Simulation summary

Task: estimate the HSEsol result for a (010)-oriented beta-SrHN surface (9.7 Å thick) (remark: doubtful: it includes the strain energy of another functional's geometry).
Answer: surface energy σ 0.84 J m-2

Task: estimate the PBEsol result for CaRh2GaSi in I4mm.
Answer: bulk elastic modulus 116 GPa

Task: estimate the mBJ result for Ag₂HgSI₂ in No. 36.
Answer: hole effective mass mh* harmonically averaged over directions 4.410 m_0

Task: estimate the HSE06 result for Sb at the Sn position (Sb_Sn) (next to 3 Ge and 1 Sn) in Sn₃Ge₃Si₂ in No. 6 (1 in every 12 substituted) (remark: doubtful: it includes the strain energy of another functional's geometry).
Answer: substitution energy E_sub 0.61 eV

Task: estimate the r2SCAN result for a (100)-oriented YTi₂Al₄ surface in No. 139 (6.8 Å thick).
Answer: surface energy σ 1.80 J m-2

Q: What does optB86b-vdW give for a neutral Rh-site vacancy (V_Rh) in ScHfRhZn in No. 216 (pure-element reservoirs, 32-atom supercell) (remark: doubtful: it includes the strain energy of another functional's geometry)?
A: The energy of formation is 2.92 eV.

Q: What does r2SCAN+rVV10 give for Ag substituting for Cr in Cr3Si in Pm-3n (1 in 24)?
A: The density of states within about 0.4 eV of the Fermi energy is 0.713 states/eV per atom.

Q: What does MS1 give for Te substituting for At in Ca2AgO6At in R3 (1 in 4) (remark: doubtful: it includes the strain energy of another functional's geometry)?
A: The substitution energy E_sub is -2.41 eV.

Q: What does r2SCAN give for La at the Gd position (La_Gd) (18-fold site) in Gd₂Ni₁₂As₇ in No. 174 (1 in every 4 substituted)?
A: The density of states within about 0.4 eV of the Fermi energy is 0.572 states/eV per atom, the spin polarization near the Fermi level is -2.62 %, the net spin magnetization integrated over the cell is 21.47 μ_B and the max. atomic spin moment ms is 7.111 μ_B.

Task: estimate the PBEsol result for Au₃Sb₂ in No. 166.
Answer: volume per atom 21.9 Å³ per atom

Task: estimate the MS-B86bl result for a neutral Pt-site vacancy (V_Pt) (next to 4 Mg, 4 Pt and 4 Zr) in Mg₂ZrPt₃ in No. 123 (pure-element reservoirs, 24-atom supercell) (remark: doubtful: it includes the strain energy of another functional's geometry).
Answer: energy of formation 2.47 eV

Task: estimate the HSE06 result for a (110)-oriented CsClF surface in No. 139 (9.0 Å thick).
Answer: ionization potential 7.17 eV

Q: What does WC give for Ga at the Al position (Ga_Al) (site 2 of 3) in InAl₃B₂As₆ in No. 1 (1 in every 6 substituted) (remark: doubtful: it includes the strain energy of another functional's geometry)?
A: The substitution energy E_sub is 0.30 eV.

Task: estimate the r2SCAN result for a (101)-oriented La₄YGa₅ surface in No. 123 (7.2 Å thick).
Answer: workfunction 3.34 eV

Task: estimate the HISS result for a (100) surface slab of HfTiC₂ (≈10-Å-thick layer, film plane {110} in the underlying cubic frame, outermost Ti exchanged for Mo).
Answer: workfunction 4.07 eV

Q: What does HSE06 give for a (100)-oriented CaPt₂Ga₂ surface in No. 129 (6.1 Å thick)?
A: The workfunction is 3.83 eV.

Task: estimate the LDA result for ScAlN₂ in No. 10.
Answer: calculated maximum bandgap in the neighbourhood of the Fermi energy 0.619 eV and calculated HOMO-LUMO gap 0.619 eV

Task: estimate the HSE12s result for a neutral Ta-site vacancy (V_Ta) (site 1 of 2) in Ta₂MoSe₄Te₂ in No. 156 (36-atom supercell) (remark: doubtful: the cells may differ in a second way, such as a distortion that only some of them made, so their differences needn't come from the stated change).
Answer: density of states within about 0.4 eV of the Fermi energy 0.421 states/eV per atom

Task: estimate the LDA result for Mn at the Al position (Mn_Al) in Ti₂AlC MAX phase in No. 194 (25% Mn-doped).
Answer: density of states within about 0.4 eV of the Fermi energy 0.537 states/eV per atom, spin polarization near the Fermi level -0.73 %, net spin magnetization integrated over the cell 2.8 μ_B and max. atomic spin moment ms 3.010 μ_B

Task: estimate the r2SCAN+SOC result for I at the Se position (I_Se) (site 3 of 5) in Mo₃VSe₇Te in No. 8 (1 in every 28 substituted) (remark: doubtful: it includes the strain energy of another functional's geometry).
Answer: substitution energy E_sub 0.63 eV

Q: What does PBEsol give for AuCu3-type TbTl₃ (remark: not the ground state)?
A: The enthalpy of formation is -0.32 eV/atom.
Experiment gives TbTl3 (Pm-3m) a formation enthalpy of -34.08 kcal/mol, or -0.3695 eV/atom (AuCu3 type, 298 K, DTA).

Q: What does MS1 give for a (010)-oriented Ca₂ScBiO₆ surface in No. 14 (5.8 Å thick)?
A: The conduction band minimum below the vacuum level is 3.70 eV.

Q: What does SevenNet-l3i5 (machine-learned potential) give for YPt₂Ge₂ in No. 129 (remark: doubtful: it relaxed to a cell whose proportions differ from the given one's by over 8%)?
A: The minimum optical phonon frequency ω_min at the Γ point (imaginary modes negative) is 39.04 1/cm.

Q: What does r2SCAN give for a (11-20)-oriented Pb₄SSe₂Te surface in No. 160 (6.5 Å thick)?
A: The ionization potential is 4.73 eV.

Task: estimate the HSE06 result for a neutral Sb-site vacancy (V_Sb) (next to 10 Hf) in Hf₁₀PtSb₅ in No. 5 (32-atom supercell).
Answer: density of states within about 0.4 eV of the Fermi energy 0.549 states/eV per atom

Task: estimate the revTPSS result for a neutral Si-on-C antisite (next to 1 C) in GeSi8C3 in Pmm2 (24-atom cell).
Answer: density of states within about 0.4 eV of the Fermi energy 0.103 states/eV per atom

Q: What does r2SCAN give for In₂GaN₃ in No. 20?
A: The a is 4.855 Å, the cell length b is 14.40 Å and the lattice parameter c is 4.824 Å.

Q: What does r2SCAN give for SrSnS₂F in No. 129?
A: The a is 3.905 Å and the lattice parameter c is 14.07 Å.

Task: estimate the HSE06 result for P at the O position (P_O) in Ba₄O₃ in No. 215 (1 in every 12 substituted) (remark: doubtful: the k-mesh, or the interpolation on it, may be too coarse).
Answer: net spin magnetization integrated over the cell 0.250 μ_B and max. atomic spin moment ms 0.010 μ_B

Q: What does HISS give for Pd at the Pt position (Pd_Pt) in L12-ordered Fe₃Pt (1 in every 8 substituted) (remark: doubtful: the cells may be in different spin or electronic states, so their differences needn't come from the stated change)?
A: The density of states within about 0.4 eV of the Fermi energy is 0.168 states/eV per atom, the spin polarization near the Fermi level is -7.56 %, the net spin magnetization integrated over the cell is 76.96 μ_B and the max. atomic spin moment ms is 3.256 μ_B.

Task: estimate the vdW-DF3-opt2 result for a neutral C-site vacancy (V_C) in NbAlC in No. 129 (pure-element reservoirs, 48-atom supercell) (remark: doubtful: it includes the strain energy of another functional's geometry).
Answer: energy of formation 0.34 eV

Q: What does r2SCAN give for LaScZn₂ in No. 123?
A: The density of states within about 0.4 eV of the Fermi energy is 0.859 states/eV per atom.